Computed values

r2SCAN+U run on K16CoMo7O32 (Pm) finished: crystallographic density D_x = 3.07 g cm⁻³, ΔE vs. competing phases = 40 meV/atom